First-principles data

- tetragonal MnCoAl2 (P4/mmm), -1.2% biaxial strain parallel to (110): DFT (PBEsol) strain along the (110) plane normal 1.152 %